Calculated properties

compound, space group, method, result
Sr2Ca2Sb2O, "I4/mmm, no. 139", r2SCAN+rVV10, volume 27 Å³ per atom
CaCd3O4, "Cmmm, no. 65", r2SCANh, static dielectric constant 16
NdIn3(BO3)4, "R32, no. 155", r2SCAN meta-GGA, volume 11 Å³ per atom
Ni2Co(PO4)2, P21, r2SCAN+U, density 4.31 g/cm³; energy above competing phases 2 meV/atom